{"formula": "interstitially incorporated Ir in amorphous Ni55W45", "case": "initial guess: largest voids, structure relaxed, mean across sites", "xc": "r2SCAN", "remark": "not checked against measurements; a learned potential made the glass", "solution energy relative to bulk Ir [eV]": -0.44, "solution energy at the saddle point of the lowest-barrier hop, relative to bulk Ir [eV]": 1.81}
{"formula": "Nb2N", "sg": "#162", "case": "point defect Si_N, most stable of the symmetry-inequivalent sites", "xc": "optB86b-vdW on r2SCAN geometries", "remark": "not checked against measurements", "dissolution energy of Si with bulk Si and N2 as reference states [eV]": 4.78}
{"formula": "an extra Cs atom in amorphous InGaZnO4", "case": "charge +1, Fermi level at mid-gap, mean over cells' lowest sites", "xc": "r2SCAN+rVV10 on r2SCAN geometries", "remark": "not checked against measurements; a learned potential made the glass", "solution energy relative to bulk Cs [eV]": -1.75, "solution energy referenced to the isolated Cs atom [eV]": -2.52}
{"formula": "extra Al atom in phosphosilicate glass with one P to eight Si", "case": "defect charge +3, EF at mid-gap, mean over cells (lowest-energy site in each)", "xc": "r2SCAN+rVV10 on r2SCAN geometries", "remark": "not checked against measurements; the glass is a bond-switching model", "solution energy relative to bulk Al [eV]": 2.40, "solution energy referenced to the isolated Al atom [eV]": -1.34}
{"formula": "hydrogenated amorphous silicon carbide (SiC:H) with 42% H (modelled as Si40C44H60)", "case": "one HF molecule, at one cell's lowest site, centred 2.5 Å from the nearest atom of the undisturbed glass, closest contact H to C 1.87 Å", "xc": "PBE0-D3(BJ) on r2SCAN+rVV10 geometries", "remark": "not checked against measurements; the glass is a bond-switching model", "energy of solution from the gas phase (negative if energetically favourable) [eV]": -0.38}
{"formula": "amorphous-phase Si4O5N2", "case": "one triplet O2 molecule, most stable site in a single supercell, center 2.67 Å from the nearest unperturbed host atom, shortest guest–host distance d(O–O) = 2.77 Å", "xc": "r2SCAN+rVV10", "remark": "not checked against measurements; a learned potential made the glass; the search can miss sites where the gas takes an electron or reacts", "energy of solution from the gas phase (negative if energetically favourable) [eV]": -0.25, "ZPE correction to E_sol [eV]": 0.04}
{"formula": "interstitially incorporated Rh in amorphous HfSiO4", "case": "defect charge -1, EF at mid-gap, mean over cells (lowest-energy site in each)", "xc": "PBEsol on r2SCAN geometries", "remark": "not checked against measurements; a learned potential made the glass", "solution energy relative to bulk Rh [eV]": 3.26, "solution energy referenced to the isolated Rh atom [eV]": -3.42}
{"formula": "interstitially incorporated Rh in amorphous SiO2", "case": "defect charge +1, EF at mid-gap, mean over cells (lowest-energy site in each)", "xc": "r2SCAN+rVV10 on r2SCAN geometries", "remark": "not checked against measurements; a learned potential made the glass", "solution energy relative to bulk Rh [eV]": 3.58, "solution energy referenced to the isolated Rh atom [eV]": -2.20}
{"formula": "single La interstitial in amorphous sp² BN", "case": "defect charge +1, EF at mid-gap, mean over cells (lowest-energy site in each)", "xc": "PBEsol on r2SCAN geometries", "remark": "not checked against measurements; the glass is a bond-switching model; the glass settled further in some cells", "solution energy relative to bulk La [eV]": -3.13, "solution energy referenced to the isolated La atom [eV]": -7.87}
{"formula": "interstitially incorporated Al in amorphous La2Si2O7", "case": "defect charge +1, EF at mid-gap, mean over cells (lowest-energy site in each)", "xc": "r2SCAN", "remark": "not checked against measurements; a learned potential made the glass", "solution energy relative to bulk Al [eV]": -0.72, "solution energy referenced to the isolated Al atom [eV]": -4.30}
{"formula": "interstitially incorporated Sr in amorphous SiO2", "case": "defect charge +1, EF at mid-gap, mean over cells (lowest-energy site in each)", "xc": "r2SCAN", "remark": "not checked against measurements; a learned potential made the glass; charge or spin leaves the guest in some cells", "solution energy relative to bulk Sr [eV]": -1.16, "solution energy referenced to the isolated Sr atom [eV]": -2.99}
{"formula": "interstitially incorporated Mg in amorphous Zr2Al2O7", "case": "defect charge +2, EF at mid-gap, mean over cells (lowest-energy site in each)", "xc": "PBEsol on r2SCAN geometries", "remark": "not checked against measurements; a learned potential made the glass", "solution energy relative to bulk Mg [eV]": -2.69, "solution energy referenced to the isolated Mg atom [eV]": -4.41}
{"formula": "an extra La atom in hydrogenated amorphous silicon nitride (SiN:H) with 20% H", "case": "charge +3, Fermi level at mid-gap, mean over cells' lowest sites", "xc": "PBEsol on r2SCAN geometries", "remark": "not checked against measurements; the glass is a bond-switching model; the guest binds to a flaw of the glass in some cells", "solution energy relative to bulk La [eV]": -0.47, "solution energy referenced to the isolated La atom [eV]": -5.21}
{"formula": "amorphous BN with sp² bonding", "case": "one HCl molecule, at the minimum-energy site of one simulation cell, centre 2.8 Å from the closest atom of the guest-free glass, closest contact H···N = 2.34 Å", "xc": "r2SCAN+rVV10", "remark": "not checked against measurements; the glass is a bond-switching model; for the intact gas, which may also react with the glass", "energy of solution from the gas phase (negative if energetically favourable) [eV]": -0.22, "ZPE correction to E_sol [eV]": 0.06}
{"formula": "interstitially incorporated Co in amorphous Si2N2O", "case": "defect charge +1, EF at mid-gap, mean over cells (lowest-energy site in each)", "xc": "DD-PBE0 on r2SCAN geometries", "remark": "not checked against measurements; a learned potential made the glass; the guest binds to a flaw of the glass in some cells", "solution energy referenced to the isolated Co atom [eV]": -1.93}
{"formula": "NiAl", "sg": "Pm-3m", "case": "H trapped at a vacancy of Al, H next to 2 Ni and 2 Al, one Ni atom moved from its own site to a site of Al, including the vacancy's formation, H taken from H2 gas, removed Al referred to the pure element", "xc": "RPBE on rescaled r2SCAN geometries", "remark": "not checked against measurements", "solution energy without ZPE correction [eV]": 2.27, "heat of solution with the ZPE correction calculated in r2SCAN [eV]": 2.35}